First-principles data

- InP (indium(III) phosphide), In antisite on the P site, charge +2, spin 1, about C3v symmetry, nucleus: In with 4 In at 2.85 to 3.34 Å, part of the defect and with the most spin: r2SCAN on HSE06 geometries (remark: the ground state is unsure; the isotropic part lacks core polarization; in a test radical the isotropic part was over 25% off the all-electron value) ¹¹⁵In isotropic hyperfine constant -337 MHz, anisotropic ¹¹⁵In hyperfine interaction constant b (A∥ = a + 2b) -82.2 MHz
- bixbyite In2O3 [Ia-3], N on O's site next to Sn on In's site, charge +1, spin 1/2, on the In site with 6 O at a mean 2.18 Å, about C1 symmetry, nucleus: In with 5 O at 2.16 to 2.23 Å and 1 N at 2.17 Å, 2.17 Å from the atom with the most spin: PBEsol on HSE06 geometries (remark: the isotropic part lacks core polarization) ¹¹⁵In isotropic hyperfine constant -166 MHz, anisotropic ¹¹⁵In hyperfine interaction constant b (A∥ = a + 2b) 0.32 MHz